PBE gives ScTaH2 (space group Pmmm, orthorhombic) (remark: doubtful: it includes the strain energy of another functional's geometry) a ΔEf of -0.28 eV atom⁻¹.
rSCAN gives Nb2CO (space group R-3m) (remark: doubtful: it includes the strain energy of another functional's geometry) a ΔEf of -1.37 eV atom⁻¹.
PET-OMat-S (machine-learned potential) gives ZrVC2 (space group P4/mmm) (-1.5% biaxial strain in the (001) plane) a volume of 10.9 A^3/atom.
PBE gives LuAuSn (space group F-43m, cubic) (uniaxial [001] strain of -0.8%) a crystal density of 11.13 g/cc, an average nearest-neighbor distance ⟨dNN⟩ of 2.876 Å, a shortest Sn–neighbor distance in the first coordination shell of 2.876 Å, a d_max from Sn to its first coordination shell of 2.876 Å and a mean transverse strain ε_trans of 0.262 %.
PBEsol gives HfSb (space group Pm-3m, cubic) an electronic density of states near the Fermi level (within about 0.2 eV) of 1.038 states/eV per atom and an avg. Fermi velocity vF of 4.588 10⁵ m/s.
PBEsol predicts that HgSnS2 (space group P4/mmm) has a crystal density of 7.303 g/cc, an average nearest-neighbor distance ⟨dNN⟩ of 2.789 Å, a cell length a of 3.953 Å, a cell parameter along the c axis of 5.579 Å and a mean distance d_avg of the 6 nearest atoms from the Hg site of 2.793 Å.
Tersoff (force field) gives ordered Si0.5Ge0.5 (space group Amm2, orthorhombic) (+2.4% equibiaxial strain in (100)) a minimum optical phonon frequency ω_min at the Γ point (imaginary modes negative) of 125.8 1/cm.
PET-OMat-S (machine-learned potential) predicts that Pb2MgMoO6 (space group I4/m) (-2% biaxial strain in the (001) plane) has a volume of 12.7 A^3/atom.
PBE gives CsAuSe (space group Cmcm) a calculated Eg (direct) of 1.771 eV.
LDA gives ordered Mg0.4Zn0.6O (space group R3m, rhombohedral) (under an applied pressure of 3 GPa) an average electron effective mass of 0.24 m_e.
PET-MAD-S 1.6 (machine-learned potential) gives Ga4NPSb2 (space group R3m, rhombohedral) (under an applied pressure of 1 GPa) a volume of 21.8 A^3/atom.
PBE+D3(BJ) gives ordered As2S1.5Te1.5 (space group C2/m, monoclinic) (constrained to the Sb4S3Te3 lattice) an average nearest-neighbor distance ⟨dNN⟩ of 2.644 Å.